YMg5Pt6 [P2/m, #10]; r2SCAN; width of the hyperbolic region 0.00 eV; mean imaginary dielectric constant ε₂ due to interband transitions at wavelengths of 800 to 2500 nm 35
Mg6Ir2Zn [P42/mnm]; r2SCAN; width of the hyperbolic region 0.00 eV; mean imaginary dielectric constant ε₂ due to interband transitions at wavelengths of 800 to 2500 nm 51
V4WFe [P4/mmm, #123]; r2SCAN; width of the hyperbolic region 0.00 eV; mean imaginary dielectric constant ε₂ due to interband transitions at wavelengths of 800 to 2500 nm 53
La6Mg5In [Cmmm, #65]; r2SCAN; width of the hyperbolic region 0.00 eV; mean imaginary dielectric constant ε₂ due to interband transitions at wavelengths of 800 to 2500 nm 31
YbCoIn5 [P4/mmm, #123]; r2SCAN; width of the hyperbolic region 0.00 eV; mean imaginary dielectric constant ε₂ due to interband transitions at wavelengths of 800 to 2500 nm 46
SrCaCu2 [R3m]; r2SCAN+rVV10; width of the hyperbolic region 0.00 eV; mean imaginary dielectric constant ε₂ due to interband transitions at wavelengths of 800 to 2500 nm 28
MgZn11Al [C2/m, #12]; r2SCAN; width of the hyperbolic region 0.00 eV; mean imaginary dielectric constant ε₂ due to interband transitions at wavelengths of 800 to 2500 nm 96
Ca2Pd5Zn5 [Pmmm, #47]; r2SCAN; width of the hyperbolic region 0.00 eV; mean imaginary dielectric constant ε₂ due to interband transitions at wavelengths of 800 to 2500 nm 38
Ca2Pd4AgSb3 [P-4m2, #115]; r2SCAN; width of the hyperbolic region 0.00 eV; mean imaginary dielectric constant ε₂ due to interband transitions at wavelengths of 800 to 2500 nm 25
Ba2AgAu2 [C2/m]; r2SCAN; width of the hyperbolic region 0.00 eV; mean imaginary dielectric constant ε₂ due to interband transitions at wavelengths of 800 to 2500 nm 28
Cu2Ga [P-62m]; r2SCAN; width of the hyperbolic region 0.00 eV; mean imaginary dielectric constant ε₂ due to interband transitions at wavelengths of 800 to 2500 nm 24
AgGa5Al6 [C2/m, #12]; r2SCAN; width of the hyperbolic region 0.00 eV; mean imaginary dielectric constant ε₂ due to interband transitions at wavelengths of 800 to 2500 nm 100